DFT results

| crystal | system | method | remark | result |
|---|---|---|---|---|
| S-decorated O vacancy near the interface of amorphous Al2O3 on amorphous InGa3Zn2O8 | 0.7 Å from interface 1 on the amorphous Al2O3 side | HISS | one site in one model; the passivant doesn't stay bonded at the defect; the defect moves or rebonds away from this site; includes a wider rearrangement of the stack; an unsure charge correction; its depth differs with its charge; the same calculation in HSE06 missed its lab check | thermodynamic charge-state transition energy (+6/+2) measured from the valence band top of amorphous InGa3Zn2O8 2.21 eV |
| interstitial O atom in the vicinity of the a-HfO2/a-InGa3Zn2O8 interface | a-InGa3Zn2O8, 0.2 Å from interface 1, neighbours 1 Hf + 1 O + 1 Zn at q = 0, 1 Hf + 1 In + 1 Zn at q = -2 | HISS | one site in one model; includes a wider rearrangement of the stack; the defect moves or rebonds away from this site; not converged with the cell's size; its depth differs with its charge; the same calculation in HSE06 missed its lab check | thermodynamic charge-state transition energy (0/-2) measured from the valence band top of amorphous InGa3Zn2O8 2.50 eV |